Computed values

We ran r2SCAN on Se at an interstitial site in NiGe<sub>2</sub> (nickel germanide) (Cmce) (remark: with one Ge atom pushed out of its site) and found that its volume that one added Se atom takes up is 37.5 Å³.
We ran r2SCAN on interstitial Se in monoclinic Dy2O3 (C2/m) (remark: 4f moments left out) and found that its volume that one added Se atom takes up is 23.1 Å³ and its change of the cell's net moment with one Se atom added is 0.00 μB.
When Se at an interstitial site in HfTa<sub>2</sub>N (hafnium tantalum nitride) (P4/nmm) is calculated with r2SCAN (remark: with one N atom pushed out of its site), the volume that one added Se atom takes up is 20.0 Å³.
When Se at an interstitial site in Y<sub>5</sub>SnTe<sub>5</sub> (yttrium tin telluride) (C2/m) is calculated with r2SCAN+rVV10 (remark: with one Te atom pushed out of its site), the volume that one added Se atom takes up is 12.3 Å³.
When Se at an interstitial site in ScHf<sub>3</sub>N<sub>4</sub> (scandium hafnium nitride) (Pm-3m) is calculated with r2SCAN (remark: with one N atom pushed out of its site), the volume that one added Se atom takes up is 28.9 Å³.